| Compound | Space group | Method | Bulk modulus B [GPa] |
|---|---|---|---|
| Ta2Nb3TiC6 | Pm | PET-OMat-S (machine-learned potential) | 292 |